First-principles data

| formula | space group | case | theory | remark | result | lab value |
|---|---|---|---|---|---|---|
| spinel magnesium manganite | I41/amd, tetragonal | - | revTPSS | - | maximum on-site magnetic moment 3.14 μ_B; volume magnetization μ_0M 0.00 T; ferromagnetic stabilization energy relative to the lowest competing magnetic order -96 meV per magnetic atom | MgMn2O4 (phase not stated): saturation moment per atom = 0.029 μB (4.2 K, approximate) |
| orthorhombic WTe2 (001) on rhombohedral Bi2Se3 (0001) | - | - | r2SCAN+rVV10 with HSE06 band edges | this method failed a lab check: a barrier's change between two metals on one substrate | Schottky barrier height for holes 0.844 eV | - |
| TiW4 | C2/m | (001) surface | r2SCAN | - | vacuum work function 3.91 eV | - |
| CdSe/CdS0.5Se0.5 heterojunction, coherently strained to (001)-oriented ZnTe | - | - | HSE06 with spin–orbit coupling | - | conduction band offset E_c(CdS0.5Se0.5) − E_c(CdSe) 0.0540 eV; valence band offset E_v(CdSe) − E_v(CdS0.5Se0.5) 0.194 eV; theoretical E_g(CdSe) 1.38 eV; theoretical E_g(CdS0.5Se0.5) 1.63 eV | - |
| monoclinic Pt6Si5 (001) on cubic Pd (111) | - | - | r2SCAN+rVV10 | - | work of separation 4.45 J/m²; minimum atom–atom distance between film and substrate 2.21 Å; Φ(Pt6Si5) − Φ(Pd) -0.232 eV | - |
| monolayer MgPSe3 stacked on monolayer SnSb2Te4 | - | - | HSE06 with r2SCAN's spin-orbit shift | - | theoretical E_g(SnSb2Te4) 0.585 eV; theoretical E_g(MgPSe3) 3.04 eV | - |
| I4/mmm Ca4P2O(001) on Pbcn CaB2O4(101) | - | - | r2SCAN+rVV10 | - | work of separation 0.847 J/m²; minimum atom–atom distance between film and substrate 2.15 Å; interface dipole potential -0.297 eV | - |
| monolayer HfSe3 stacked on monolayer WSi2N4 | - | - | r2SCAN+rVV10 | - | interlayer binding energy 18.5 meV/Å^2; interlayer separation 3.41 Å; interface dipole energy 0.0406 eV | - |
| cubic CoSb3 (110)/cubic C (110), fit 2 | - | - | r2SCAN+rVV10 with HSE06 band edges | - | valence band offset E_v(CoSb3) − E_v(C) 1.01 eV; conduction band offset E_c(CoSb3) − E_c(C) -3.50 eV | - |
| cubic GdSb (100) on cubic Cu (100), fit 3 | - | - | r2SCAN+rVV10 | - | work of separation 1.90 J/m²; minimum atom–atom distance between film and substrate 2.55 Å; Φ(GdSb) − Φ(Cu) -0.516 eV | - |
| cubic CaSe (100) on trigonal CaMg2N2 (0001) | - | - | r2SCAN+rVV10 | - | work of separation 0.576 J/m²; minimum atom–atom distance between film and substrate 2.45 Å; interface dipole potential 0.197 eV | - |
| Rh2Si | Pnma | - | r2SCAN | - | E_form -0.75 eV per atom | - |
| film of GaIn on amorphous Al2O3 | - | - | r2SCAN | a learned potential made the glass; this method failed a lab check: effective work function on HfO₂ | gate electrode EWF 3.96 eV | - |
| tetragonal TaRu (101) on hexagonal WN (0001) | - | - | r2SCAN+rVV10 | - | work of separation 6.16 J/m²; minimum atom–atom distance between film and substrate 2.41 Å; Φ(TaRu) − Φ(WN) -0.620 eV | - |
| InSe (0001) (P-6m2)/monoclinic ZnWO4 (010) | - | - | r2SCAN+rVV10 with HSE06 band edges | - | valence band offset E_v(InSe) − E_v(ZnWO4) 2.46 eV; conduction band offset E_c(InSe) − E_c(ZnWO4) -0.786 eV | - |
| R3m GeTe(11-20) on Fm-3m Cs2ZrCl6(110) | - | - | r2SCAN+rVV10 | - | work of separation 0.136 J/m²; minimum atom–atom distance between film and substrate 3.16 Å; interface dipole potential 0.161 eV | - |